Calculations on a surface Ru atom (bonded to 6 Al and 4 Ru, and to 2 C of the adsorbate; 0.2 Å above the adsorbate-free surface's top heavy atom) beside reacted MgCp2 (split into C5H5Mg (on Al and Ru) and C5H5 (on Ru)) on clean (110) surface of RuAl (at a coverage of 1.00/nm²) with r2SCAN+rVV10 (remark: other products may be lower) yield a d_min(Ru–Al) of 2.58 Å, a longest Ru-Al bond distance of 2.73 Å, a minimum Ru–Ru bond length of 2.95 Å, an upper end of the Ru–Ru bond-length range of 3.10 Å, a shortest Ru–C bond length to the adsorbate of 2.19 Å and a maximum Ru–C bond distance to the adsorbate of 2.21 Å.